Simulation summary

PBEsol run on BaSrAl₄O₈ (Imm2), neutral missing O atom (VO) (site 3 of 3), relative to the pure elements, supercell of 28 atoms finished: defect formation enthalpy ΔH_f = 6.10 eV
vdW-DF2 run on BaAl4Se7 (Pc), neutral Al vacancy (site 1 of 4), 24-atom cell finished: total magnetization of the cell = 1.009 Bohr magnetons, largest atomic spin magnetic moment = 0.339 Bohr magnetons
PBEsol run on AgBC4N4 (P-43m), Te substituting for Ag, 1 in 4 finished: total magnetization of the cell = 1 Bohr magnetons, largest atomic spin magnetic moment = 0.295 Bohr magnetons
DD-RSH-CAM run on galena (PbS) (Fm-3m) finished: calculated bandgap = 0.64 eV; vs expt.: band gap = 0.4 eV (298 K)
vdW-DF3-opt1 run on InPb₂I₅ (Fmmm) finished: calculated widest gap in the density of states around E_F = 1.742 eV, calculated E_gap (HOMO-LUMO) = 1.742 eV
LDA run on TaSn₃S₂Se₆ (P3m1) finished: average DOS within approximately ±0.4 eV of the Fermi level = 0.232 states/eV per atom
HISS run on Fe8Pt (I4/mmm), (100) surface, 4.3 Å film finished: average DOS within approximately ±0.2 eV of the Fermi level = 0.324 states/eV per atom, spin polarization around the Fermi energy = -2.58 %, largest atomic spin magnetic moment = 3.319 Bohr magnetons
HSE12s run on NiSe, (110) slab, around 9 angstroms thick, outermost selenium swapped out for sulfur finished: average DOS within approximately ±0.2 eV of the Fermi level = 0.630 states/eV per atom